1. B3NP2 (Imm2), +3% uniaxial strain along [010]: PET-MAD-S 1.6 (machine-learned potential) E_strained − E_unstrained 12.41 meV/atom, longitudinal stress in uniaxial tension (+) or compression (−) 13.58 GPa